{"compound": "PtCu2Zn3", "space_group": "P4/mmm", "method": "r2SCAN+SOC", "average DOS within approximately ±0.2 eV of the Fermi level [states/eV per atom]": 0.258}
{"compound": "VCu3", "space_group": "No. 221", "method": "PBEsol", "average DOS within approximately ±0.2 eV of the Fermi level [states/eV per atom]": 0.689, "average Fermi velocity [10⁵ m/s]": 3.330, "spin polarization around the Fermi energy [%]": -14.79, "G_Hill [GPa]": 51.32, "VRH-averaged elastic modulus E [GPa]": 138.6, "single-crystal elastic constant C11 [GPa]": 188.8}
{"compound": "PdAu2AgIn", "space_group": "P3m1", "system": "on the lattice of CoAu2AgIn", "method": "PBEsol", "average DOS within approximately ±0.2 eV of the Fermi level [states/eV per atom]": 0.331}
{"compound": "Mg2Pd2Al", "space_group": "No. 71", "system": "uniaxial strain ε = +1% along [001]", "method": "r2SCAN", "average DOS within approximately ±0.2 eV of the Fermi level [states/eV per atom]": 0.363, "E_strain [meV per atom]": 0.382, "longitudinal stress in uniaxial tension (+) or compression (−) [GPa]": 0.791}
{"compound": "Ba4CuZn", "space_group": "P4/mmm", "system": "on the lattice of Ba4AgZn", "method": "PBEsol", "average DOS within approximately ±0.2 eV of the Fermi level [states/eV per atom]": 1.138, "unscreened plasma energy averaged over polarisation directions [eV]": 3.251, "ħω_p,ab [eV]": 3.484, "free-carrier plasma energy in the c direction [eV]": 2.724, "orientation-averaged ρλ product [10⁻¹⁶ Ω m²]": 17.69, "resistivity–mean free path product in the basal plane [10⁻¹⁶ Ω m²]": 15.01}
{"compound": "SrRh2B2N", "space_group": "No. 139", "system": "P = 10 GPa", "method": "r2SCAN", "average DOS within approximately ±0.2 eV of the Fermi level [states/eV per atom]": 0.218}
{"compound": "Nb2W5", "space_group": "No. 166", "system": "under biaxial strain of +1% in the (0001) plane", "method": "AM05", "average DOS within approximately ±0.2 eV of the Fermi level [states/eV per atom]": 0.380, "E_strain [meV per atom]": 4.256, "mean in-plane stress (negative in compression) [GPa]": 4.417}
{"compound": "CaPtPb2O6", "space_group": "Cmmm", "system": "+4.5% uniaxial strain along [100]", "method": "PBEsol", "remark": "doubtful: the average over energy may be far from the value at the Fermi level itself, and can even change the other way", "average DOS within approximately ±0.2 eV of the Fermi level [states/eV per atom]": 0.290}
{"compound": "HgGaSTe", "space_group": "P-3m1", "method": "HSE06+D3(BJ)", "average DOS within approximately ±0.2 eV of the Fermi level [states/eV per atom]": 0.181}
{"compound": "Co2ZnGe2", "space_group": "No. 164", "method": "r2SCAN", "average DOS within approximately ±0.2 eV of the Fermi level [states/eV per atom]": 0.603, "unscreened plasma energy averaged over polarisation directions [eV]": 4.659, "ħω_p,ab [eV]": 5.145, "free-carrier plasma energy in the c direction [eV]": 3.488, "orientation-averaged ρλ product [10⁻¹⁶ Ω m²]": 10.33, "resistivity–mean free path product in the basal plane [10⁻¹⁶ Ω m²]": 8.195}
{"compound": "PtTe5", "space_group": "No. 10", "system": "+2.25% [010]/[100] shear strain", "method": "PBEsol", "average DOS within approximately ±0.2 eV of the Fermi level [states/eV per atom]": 0.312, "E_strain [meV per atom]": 1.688, "shear stress [GPa]": 0.862}
{"compound": "TaRuIrRh", "space_group": "No. 47", "method": "r2SCAN", "average DOS within approximately ±0.2 eV of the Fermi level [states/eV per atom]": 0.682, "average Fermi velocity [10⁵ m/s]": 5.042, "unscreened plasma energy averaged over polarisation directions [eV]": 6.040, "orientation-averaged ρλ product [10⁻¹⁶ Ω m²]": 7.923}